Computed values

Calculations on the (0001) surface of beta-GaS [P63/mmc] with r2SCAN+rVV10 yield a surface energy of 0.13 J m⁻².
Calculations on rhombohedral Ga4 Hf1 Se6 [No. 166] (gap: own, wavelength: 248, period: 100, width: 30, height: 150) with r2SCAN+D4, with independent particles yield an index of refraction of the film at 248 nm of 2.93 and a film extinction coefficient at 248 nm of 2.28.
Calculations on WMoO4 [Cmmm] (temperature: 300) with r2SCAN+U yield a four-phonon contribution to the total scattering rate of heat-carrying phonons at 300 K (BTE, r2SCAN+U) of 3.6 %, a Λ_50 (r2SCAN+U phonon BTE, 300 K) of 75.4 nm and an enhancement of lattice thermal conductivity by isotopic purification at 300 K (r2SCAN+U) of 3.2 %.
With r²SCAN, we obtain for tetragonal In6 Sc1 Sn1 [No. 123] a theoretical band gap of 0.00 eV.
Calculations on Be5PoTe4 [I-4m2] with r2SCAN+rVV10 yield a rigidity modulus of 41 GPa and a tensile modulus of 100 GPa.
Calculations on orthorhombic B3 Fe1 V1 [No. 63] with r²SCAN yield a V/N of 7.8 Å^3/atom.
Calculations on trigonal Bi6 Sn4 Te5 [No. 164] with r2SCAN+rVV10 yield a calculated density of 7.88 g/cm3, an energy relative to the most stable decomposition products of 17 meV/atom, a cohesive energy of 2.94 eV/atom and a N(E_F) of 0.39 per eV per atom.
With r²SCAN, we obtain for the (10-12) surface of hexagonal Al3 Co1 [No. 194] (no spin) a surface energy of 1.63 J m⁻².
With r2SCAN's bands fitted to HSE06's (with spin-orbit coupling), we obtain for ZnPdO2 [P42/mmc] (temperature: 900, bands: hse06, carriers: electrons, doping: 19) an energy gap E_g of the band structure used, at the HSE06+SOC level of 2.02 eV.
Calculations on the (101) surface of y-Y₂Si₂O₇ with r²SCAN yield a surface energy of 1.10 J m⁻².
With Boltzmann equation in r2SCAN+U, we obtain for orthorhombic La2 O5 V1 [No. 62] (temperature: 600) an average frequency-normalised phonon broadening at 600 K from r2SCAN+U Boltzmann transport calculations of 9.92 %.
Calculations on monoclinic S1 Se2 [No. 14] (temperature: 900, bands: hse06, carriers: electrons, doping: 19) with perturbation theory (r2SCAN) yield an ε_∞ used in AMSET of 6.0.
Calculations on rhombohedral As1 Ge2 Mg4 Ni6 O16 [No. 160] (double counting: following, bands: r2scan, kelvin: 600, wavelength: 5000) with r2SCAN+DMFT at 600 K with no U on the anions, paramagnetic, from the conductivity under 0.5 eV yield a DMFT plasma frequency from the optical conductivity below 0.5 eV of 1.95 eV.
With r2SCAN+U, we obtain for NbV3O10 [P4/n] a ΔH_f of -2.47 eV/atom.
With Boltzmann equation in PET-OMat, on a structure that the potential relaxed and DFT didn't, we obtain for monoclinic Ba1 Mg1 O6 Sr1 U1 [No. 4] (temperature: 600) an average phonon linewidth-to-frequency ratio at 600 K from the Boltzmann transport equation with a machine-learned interatomic potential of 10.25 %.
With r2SCAN+rVV10, we obtain for orthorhombic P2 Rh2 Ru1 Si1 Ti3 [No. 38] a ΔH_f of -1.14 eV/atom.